crystal, space group, system, method, remark, result
In-Zn-O in the amorphous phase (In:Zn at. ratio 5:1), -, "O atom (bonded to 2 In and 1 Zn; 3.63 Å from the defect) at an O vacancy holding two H (charge 0; as two H on metals; the missing O was bonded to 3 In; nearest metals In at 2.0 Å, In at 2.3 Å, In at 2.5 Å, Zn at 2.9 Å and In at 3.4 Å)", r2SCAN, not checked against measurements; a learned potential made the glass; with the core hole its sign may differ, initial-state O 1s core-level shift (CLS) from the mean O binding energy in the defect-free film 0.01 eV; change in the atom's initial-state O 1s binding energy on introducing the defect -0.27 eV
C-type yttrium oxide, -, "defect pair of F replacing O and F replacing O, charge -1, spin 1/2, about C1 symmetry, nucleus: O with 4 Y at 2.22 to 2.29 Å, 4.06 Å from the atom with the most spin", r²SCAN on HSE06 geometries, -, ¹⁷O NQCC -0.89 MHz; atomic spin population (Voronoi partitioning) 0.059 electrons
the reaction Rh(C2H4)2(acac)* → Rh(C2H4)2* + acac* on Rh(211) precovered with 1.7 acac per nm², -, "1.78 nm² cell, acac: acetylacetonate", optB88-vdW//rev-vdW-DF2, the same calculation in rev-vdW-DF2 missed its lab check on clean surfaces' barriers; a lower path may have been missed; DFT didn't follow the whole path, reaction barrier measured from the adsorbed reactant 0.67 eV
baddeleyite (zirconia), -, "Ga replacing Zr, charge +2, spin 3/2, about C1 symmetry, nucleus: O with 1 Ga at 1.92 Å and 3 Zr at 2.22 to 2.47 Å, 3.25 Å from the atom with the most spin", PBEsol on HSE06 geometries, "a lower, rearranged state exists", isotropic hyperfine parameter a for ¹⁷O -1.61 MHz; anisotropic ¹⁷O hyperfine coupling constant b (A∥ = a + 2b) -2.80 MHz; ¹⁷O NQCC -2.43 MHz; atomic spin population (Voronoi partitioning) 0.055 electrons
amorphous In-Ga oxide (In:Ga = 2:1), -, "17 O atoms (those within 4 Å of the defect) at an O vacancy holding two H (charge 0; as two H on metals; the missing O was bonded to 1 In and 2 Ga; nearest metals Ga at 2.0 Å, Ga at 2.1 Å, In at 2.4 Å, In at 2.9 Å and Ga at 3.6 Å)", r2SCAN, not checked against measurements; a learned potential made the glass, "average O 1s XPS binding-energy shift (initial-state approximation, referenced to the same atoms without the defect) -0.01 eV"
bond scission in SiBr3N(CH3)2* to give N(CH3)2* and SiBr3* on ZrSi2(021) with Si termination (axis convention c < a < b), -, -, optB88-vdW//rev-vdW-DF2, not checked against measurements, "surface reaction energy ΔE, each adsorbate in its own cell -1.28 eV"
HBr-modified Ge(100) (3.1 HBr nm⁻² added to the bare p(2×2) buckled-dimer surface), -, "recoil ejection of Br from the surface, kick along the outward normal to the Br atom, which has 1 Br-Ge bond to the surface and is outermost, 1.28 nm² cell at 0 K, one trajectory after a recoil of 3.901 eV", r²SCAN molecular dynamics, -, m(Br) within the atomic spheres at t = 18.39 fs 0.00 μ_B; m(Br) within the atomic spheres at t = 38.19 fs 0.00 μ_B; m(Br) within the atomic spheres at t = 62.39 fs 0.00 μ_B; m(Br) within the atomic spheres at t = 93.19 fs 0.33 μ_B; m(Br) within the atomic spheres at t = 132.79 fs 0.41 μ_B
wurtzite Zn0.67Mg0.33O with Ga on 4.17% of the cation sites and compensating vacancies on 2.08% of the cation sites, -, "stress-free, one quasi-random Zn29Mg16Ga2O48 cell", HSE06, the same calculation in r2SCAN+rVV10 missed its lab check, "basal-plane high-frequency permittivity ε_∞,11, 3 ∥ c 3.29; high-frequency relative permittivity ε_∞ along c 3.34"
the reaction Mo(cyclo[CCHCHCHCH])* → Mo* + cyclo[CCHCHCHCH]* on Mo/N-terminated β-Mo2N(001), -, -, optB88-vdW//rev-vdW-DF2, the same calculation in rev-vdW-DF2 missed its lab check; DFT didn't follow the whole path, reaction barrier measured from the adsorbed reactant 1.44 eV
diffusion of the pair of substitutional Cl and a vacancy on N sites along the (10-12) twin boundary in WC-type TaN, -, -, PBEsol, not checked against measurements, diffusion barrier along [1-210] 3.47 eV; diffusion barrier along [10-1-1] 5.16 eV
aluminum nitride (AlN), -, "defect pair of Zr replacing Al and a N vacancy, charge 0, spin 1, about Cs symmetry, nucleus: N with 4 Al at 1.90 to 1.94 Å and 1 Zr at 2.86 Å, 2.86 Å from the atom with the most spin", r²SCAN on HSE06 geometries, in a test radical the isotropic part was over 25% off the all-electron value, ¹⁴N isotropic hyperfine coupling constant 9.77 MHz; ¹⁴N anisotropic hyperfine constant b (A∥ = a + 2b) 0.95 MHz
TaAl3, I4/mmm, "D022 structure, in uniaxial strain normal to (100), lateral lattice held", r2SCAN, past the first instability in r2SCAN, energy relative to the unstrained structure at 18% tensile strain 318.2 meV atom⁻¹; energy relative to the unstrained structure at 21% tensile strain 408.6 meV atom⁻¹; energy relative to the unstrained structure at 24% tensile strain 501.9 meV atom⁻¹; energy relative to the unstrained structure at 27% tensile strain 595.8 meV atom⁻¹; energy relative to the unstrained structure at 30% tensile strain 688.4 meV atom⁻¹
amorphous AlOF, -, "ligand transfer F* + Ga(NMe2)3 → NMe2* + GaF(NMe2)2, which hands NMe2 to a top Al atom (originally bonded to 4 F and 2 O), 1.39 nm² cell", transition-state theory on ωB97M-V//r²SCAN+rVV10, r2SCAN+rVV10 missed its lab check on barriers; a higher saddle may lie on the way; a lower path may exist; one site of one small amorphous model; the barrier may be largely the molecule's release from another site; the starting site has a lower form, log10(k/s⁻¹) from the adsorbed state at 150 °C -29.0; log10(k/s⁻¹) from the adsorbed state at 250 °C -21.3; log10(k/s⁻¹) from the adsorbed state at 350 °C -16.0
β-Ga2O3, C2/m, "Li on Ga's site next to Zr on Ga's site, charge 0, spin 1/2, on the Ga site with 4 O at a mean 1.84 Å and the Ga site with 6 O at a mean 2.00 Å, about C1 symmetry, nucleus: O with 2 Ga at 1.89 to 2.00 Å and 1 Li at 1.94 Å, with the most spin", DD-PBE0 on HSE06 geometries, -, isotropic hyperfine parameter a for ¹⁷O -61.9 MHz; anisotropic ¹⁷O hyperfine coupling constant b (A∥ = a + 2b) -128 MHz; ¹⁷O NQCC -12.7 MHz; atomic spin population (Voronoi partitioning) 0.835 electrons
Ga_Si near the SiO2/Al0.25Ga0.75N polar-face interfaces, -, "6.0 Å into the amorphous SiO2 from interface 1, the metal face, (0001), of Al0.25Ga0.75N against SiO2, at a site bonded to 4 O", HSE06, one site in one model; involves a charge at which the stack's own anions bond to each other; this method missed its lab check, "+1/0 CTL relative to the Al0.25Ga0.75N VBM 0.29 eV; depth of the (+1/0) level below the Al0.25Ga0.75N conduction band minimum 3.43 eV; (+1/0) charge transition level above the VBM of amorphous SiO2 1.31 eV; E_C − E_t (+1/0, a-SiO2) 6.16 eV"
all-amorphous ZrO2-on-SiO2 stack, -, Si atom (bonded to 4 O at 1.59 to 1.71 Å; 2.1 Å from the defect's centre; 1.6 Å into the amorphous SiO2 from the interface) at an O vacancy (charge +2; 0.3 Å into the amorphous ZrO2 from the interface) in a stack, PBEsol ΔSCF on HSE06 geometries, atoms' shifts narrowly missed their lab check; one small model of the interface; includes a wider rearrangement of the stack; atoms move off their sites; the frozen core made Si's shifts 12% too large in test molecules, "ΔE_B(Si 2p) referenced to the average line position inside the a-SiO2 layer without the defect 1.25 eV; initial-state part of ΔE_B(Si 2p) w.r.t. the mean E_B of interior sites in amorphous SiO2 with the defect absent 1.44 eV; ΔBE(Si 2p), final-state component, w.r.t. avg. BE inside defect-free a-SiO2 -0.19 eV"
Mo(110) whose terrace holds 0.9 I atoms per nm², -, "etch step *MoI + *I → MoI2(g) (the Mo is an adatom, and takes I from the terrace), 1.12 nm² cell", r²SCAN+rVV10, -, TS Bader partial charge on the reacting Mo atom 0.10 e; TS Bader partial charge on the reacting I atom -0.48 e
reaction Ru(CH3)Cp(CO)2* → Ru(CH2)Cp(CO)2* + H* on Ru(0001) precovered with 7.5 CO per nm², -, 1.59 nm² cell, harmonic transition-state theory on r²SCAN+rVV10//rev-vdW-DF2, "the same calculation in rev-vdW-DF2 missed its lab check on clean surfaces' barriers; may be too fast, as any rise to the separated fragments isn't counted", "log10 k_f(200 °C) in s⁻¹ 9.8; log10 k_f(300 °C) in s⁻¹ 10.3; log10 k_f(400 °C) in s⁻¹ 10.6; log10(reaction probability per collision from the gas) at 300 °C, site blocking by the layer ignored 0.0"
titanium interstitial in amorphous HfSiO4, -, "charge 0, mean over cells' lowest sites", r2SCAN, a learned potential made the glass, Bader charge on the Ti atom 1.43 e; total magnetization 2 μ_B
rutile SnO2, P42/mnm, "interstitial Li, charge +1, no free-carrier scattering, 1e20 defects/cm³", HSE06 (partly with r²SCAN force constants) + T-matrix and Boltzmann transport, the same calculation in r2SCAN missed its lab check on dopants that give free carriers; the defect's scattering is probably a little low, mean phonon-defect scattering rate τ⁻¹ at a frequency of 1.5 THz 0.70 ns⁻¹; mean phonon-defect scattering rate τ⁻¹ at a frequency of 2 THz 2.8 ns⁻¹; mean phonon-defect scattering rate τ⁻¹ at a frequency of 3 THz 28 ns⁻¹; mean phonon-defect scattering rate τ⁻¹ at a frequency of 4 THz 29 ns⁻¹; mean phonon-defect scattering rate τ⁻¹ at a frequency of 6 THz 46 ns⁻¹; mean phonon-defect scattering rate τ⁻¹ at a frequency of 8 THz 58 ns⁻¹
intermediate complex in the ligand exchange Zr(CH3)F3 + Al(CH3)3 → Zr(CH3)2F2 + Al(CH3)2F in the gas phase, -, "singlet, with both the old and the new bonds, off the path", r²SCAN-D4//ωB97X-D3(BJ), not checked against measurements, H − H(separated reactants) at 298 K -83.6 kJ mol⁻¹
interstitial H near the GeO2/Ge(001) interface, -, "0.1 Å into the Ge from interface 2, bonded to 1 O at charge +1, bonded to 1 O at charge -1", HSE06, "one site in one model; the H stays a proton, with its electrons on the stack's own atoms; this method missed its lab check", "isotropic 73Ge hyperfine splitting constant of the atom bearing the most spin density, in the 0 charge state -179.5 MHz"
gas-phase reaction Si(CH3)2(OH)2 + H2O → Si(CH3)(OH)3 + CH4, -, -, ωB97M-V//ωB97X-D3(BJ), -, Eckart tunneling correction factor for the highest transition state at 100 °C 3.7; Eckart tunneling correction factor for the highest transition state at 200 °C 2.1; Eckart tunneling correction factor for the highest transition state at 300 °C 1.6; Eckart tunneling correction factor for the highest transition state at 400 °C 1.4
gallium antimonide (GaSb), -, "vanadium replacing Ga, in its lowest form at each charge", r2SCAN, not checked against measurements, "defect relaxation volume for q = 0 2.7 Å³; slope of the defect formation energy versus biaxial strain in the (001) plane (tensile positive) for charge state 0 -10 meV/%; dE_f/dε (uniaxial stress ∥ [110], tensile ε > 0, q = 0) -5 meV/%"
surface step SiH3CH3* → CH3* + SiH3* on Si-terminated C54-TiSi2(111) with a preadsorbed CH3CH(CH3)O coverage of 4.4 nm⁻², -, 1.36 nm² cell, RPBE//rev-vdW-DF2, "the surface itself rearranges; the layer rearranges into a higher form than its reference, and a lower one may exist; an adsorbed state may be short-lived; the layer has a lower arrangement that the search missed; counts from the reactant's rearranged layer; the top may be too high, as its layer is in a higher form than the reactant's; the search may have missed a lower arrangement of the layer", reverse activation energy relative to the separately adsorbed products 0.13 eV
gaseous In(OH)2F, -, -, ωB97X-D3(BJ), -, dipole moment 0.23 D
layered hexagonal (held flat) AlN with Zn on 12.5% of the cation sites and Ge on 12.5% of the cation sites, -, "stress-free, one quasi-random Al36Zn6Ge6N48 cell", r2SCAN, not checked against measurements, energy relative to the wurtzite phase 307.9 meV per formula unit
m-ZrO2 (space group P21/c) with substitutional Sc at 6.25% of cation sites and Cl at 3.12% of anion sites, -, "stress-free, one quasi-random Zr30Sc2O62Cl2 cell", r²SCAN+rVV10, -, β angle 98.9 deg; V per cation 35.17 Å³
bare Pt(111) substrate, -, "ordered monolayer of the phosphonic acid C18H39O3P (R-PO(OH)2 → RPO3H* + ½ H2, R = octadecyl), 3.75 molecules per nm², 1 per cell", BEEF-vdW on rev-vdW-DF2 geometries, not checked against measurements, reaction energy per molecule relative to the uncoated surface and gas-phase molecules (negative = favorable) -1.46 eV; Φ_bare 5.93 eV
fluorinated monoclinic HfO2(-111) with 18.3 × 10¹⁴ F atoms/cm², -, "one impact of a neutral 25 eV Ne atom, incident along the normal, on a line that passes 1.14 Å from F 1.0 Å above the top and 1.30 Å from Hf 0.5 Å below the top, slab at 0 K, depths below the host's highest atom, negative above it", r²SCAN molecular dynamics, "one trajectory, not a mean", projectile kinetic energy E_k at time 31.8 fs 6.85 eV; projectile kinetic energy E_k at time 65.4 fs 1.05 eV; projectile kinetic energy E_k at time 107.3 fs 0.52 eV; projectile kinetic energy E_k at time 149 fs 0.08 eV; projectile kinetic energy E_k at time 223.6 fs 0.65 eV
Sr/Hf co-substituted wurtzite GaN with cation-site fractions of 8.33% Sr and 8.33% Hf, -, "stress-free, one quasi-random Ga40Sr4Hf4N48 cell", PBEsol, not checked against measurements, static relative permittivity ε_r normal to c at constant strain 11.39; ε_∥(0) for E ∥ c at fixed strain 13.38
amorphous In-Ga oxide (In:Ga = 3:1), -, "In atom (with a share of the trapped electrons; neighbours O at 2.15, 2.19, 2.23, 2.25 and 2.51 Å; nearest metal Ga at 2.87 Å; 5.15 Å from the defect) at interstitial H (charge -1; as a hydroxyl; nearest metals In at 2.4 Å, In at 2.6 Å, In at 2.8 Å, In at 2.8 Å and In at 3.5 Å)", HSE06 ΔSCF on r²SCAN geometries, "not checked against measurements; a learned potential made the glass; it may ionize in a larger cell; metals trap two of the electrons, and in HSE06 such forms are almost never as stable as charge +1; includes a lasting rearrangement of the glass; without the cell's charged background, about 0.2 eV higher per unit of positive charge", indium 3d core-level binding energy minus its mean value in the film without defects -0.70 eV